Zr3Ta2AlC2 in P3m1, (11-20) surface, 7.9 Å film by SevenNet-0 (machine-learned potential) → surface energy 2.04 J/m2